At the MACE-MPA-0 (machine-learned potential) level, a Cr(Fe) center (site 1 of 3) in tetragonal Fe3Co5 (space group P4mm) (1 in 12) shows a substitutional energy of 0.78 eV.
According to PBEsol, an Au(In) center in tetragonal silver indium telluride (space group I-42d) (1 in 8) has a substitutional energy of 1.30 eV.
According to r²SCAN+rVV10, Co substituting for Ni in O1-NiO2 (space group P-3m1) (1 in 18) has a substitutional energy of -0.40 eV.
At the r2SCAN level, Zr substituting for La in La2Zn4Ga3Sn (space group C222) (1 in 6) shows a substitutional energy of 2.35 eV.
According to r2SCAN, a vanadium-for-germanium substitution (6-fold site) in orthorhombic CaGe2O5 (space group Pbam) (1 in 8) has a substitutional energy of -2.54 eV.
According to r2SCAN, a Cr(Mo) center in Chevrel-phase Mo3Te4 (1 in 12) has a substitutional energy of 0.70 eV.
According to LDA, Pb substituting for In (site 3 of 3) in Ba2Ag3In4Ga (space group C222) (1 in 12) (remark: doubtful: it includes the strain energy of another functional's geometry) has a substitutional energy of 0.10 eV.
According to HSE06, a Ti(Ge) center in monoclinic Ge2N2O (space group Cm) (1 in 12) has a substitutional energy of -3.18 eV.
According to r2SCAN, Pb substituting for In (next to 3 As and 1 Sb) in In3GaAsSb3 (space group R3m) (1 in 12) has a substitutional energy of 1.00 eV.
According to MACE-MPA-0 (machine-learned potential), Re substituting for Sn in Sr2SnO4 (space group Cmce) (1 in 4) has a substitutional energy of 1.27 eV.
According to SevenNet-0 (machine-learned potential), a Ru(Ta) center in trigonal tantalum disilicide (space group P3_112) (1 in 9) has a substitutional energy of 1.18 eV.
According to r2SCAN, a B(Ga) center (site 1 of 3) in triclinic InGa6Sb7 (space group P1) (1 in 12) has a substitutional energy of 1.78 eV.
According to PET-OMat-S (machine-learned potential), a W(Fe) center (site 4 of 5) in monoclinic Fe7Pt3Ni2 (space group P2/m) (1 in 14) has a substitutional energy of 0.19 eV.
At the r2SCAN level, a Sb(Te) center (next to 1 Pt and 2 V) in a sheet of PtV2Te6 (1 in 18) shows a substitutional energy of 0.82 eV.
According to TM, Rh substituting for Ni (14-fold site) in Ti3Ni4 (space group R-3) (1 in 16) (remark: doubtful: it includes the strain energy of another functional's geometry) has a substitutional energy of -0.92 eV.
At the LDA level, a Mo(Al) center in cubic double perovskite strontium aluminum niobate (1 in 4) (remark: doubtful: it includes the strain energy of another functional's geometry) shows a substitutional energy of 4.67 eV.
At the PBEsol+D3 level, a Br(S) center (site 4 of 5) in triclinic Ga8Te3S5 (space group P1) (1 in 10) (remark: doubtful: it includes the strain energy of another functional's geometry) shows a substitutional energy of 0.88 eV.
According to LDA, a Cd(In) center in orthorhombic Mg8Ag2In (space group Imm2) (1 in 4) (remark: doubtful: it includes the strain energy of another functional's geometry) has a substitutional energy of -0.13 eV.
According to r2SCAN, a Cl(S) center (next to 2 Pt and 1 Zr) in monoclinic ZrPt3S3Se5 (space group Pm) (1 in 6) (remark: doubtful: it includes the strain energy of another functional's geometry) has a substitutional energy of -0.03 eV.
At the AM05 level, a Si(C) center in tetragonal LaRu2Zn2C (space group P4/mmm) (1 in 4) (remark: doubtful: it includes the strain energy of another functional's geometry) shows a substitutional energy of -0.02 eV.
According to HSE06, a S(Se) center (next to 1 Mg and 3 Sc) in rhombohedral MgYSc4Se8 (space group R3m) (1 in 16) has a substitutional energy of -0.27 eV.
At the HSE06 level, a S(As) center in orthorhombic B4PAsSb2 (space group Pmm2) (1 in 8) (remark: doubtful: it includes the strain energy of another functional's geometry) shows a substitutional energy of 1.69 eV.
According to MACE-MPA-0 (machine-learned potential), a Sb(Se) center (site 3 of 7) in trigonal Zr2Pt2SSe7 (space group P3m1) (1 in 21) (remark: doubtful: it includes the strain energy of another functional's geometry) has a substitutional energy of 2.20 eV.
According to PET-MAD-S 1.6 (machine-learned potential), a Ge(As) center (site 2 of 3) in triclinic In6As5Sb (space group P-1) (1 in 10) has a substitutional energy of 0.83 eV.
According to PET-OMat-S (machine-learned potential), a Sb(Ge) center (3-fold site) in monoclinic Ca3Ag2Ge4 (space group C2/m) (1 in 12) has a substitutional energy of -0.09 eV.
At the r2SCAN level, an Ir(Rh) center in hexagonal WRh3 (space group P6_3/mmc) (1 in 18) shows a substitutional energy of -0.15 eV.
According to HSE06, a Sb(Nb) center (site 1 of 2) in hexagonal CoNb3S6 (space group P6_322) (1 in 12) (remark: doubtful: it includes the strain energy of another functional's geometry) has a substitutional energy of 6.02 eV.
At the HSE06 level, a Ba(La) center (next to 4 Ga and 10 La) in triclinic La8FeGa2 (space group P-1) (1 in 24) shows a substitutional energy of 0.47 eV.
At the PET-OMAD-S (machine-learned potential) level, a Re(Mo) center (site 2 of 2) in orthorhombic WTiMo2S8 (space group Pmm2) (1 in 4) (remark: doubtful: it includes the strain energy of another functional's geometry) shows a substitutional energy of 0.33 eV.
According to SevenNet-0 (machine-learned potential), a C(S) center (6-fold site) in hexagonal Nb3S4 (space group P6_3/m) (1 in 16) has a substitutional energy of 1.83 eV.
At the r²SCAN-L level, a S(Se) center in chalcopyrite silver aluminum selenide (1 in 16) (remark: doubtful: it includes the strain energy of another functional's geometry) shows a substitutional energy of -0.37 eV.
According to r²SCAN+D3(BJ)-ATM, a Ga(Mg) center in tetragonal MgZnS2 (space group P-4m2) (1 in 8) has a substitutional energy of 3.23 eV.